Simulation summary

Crystal, Space group, Case, Theory, ħω_po [meV], Input longitudinal modulus for the AMSET calculation [GPa]
Ag₂CdSiS₄, I4̄2m, "temperature: 300, carriers: electrons, doping: 19", r2SCAN, 29, 86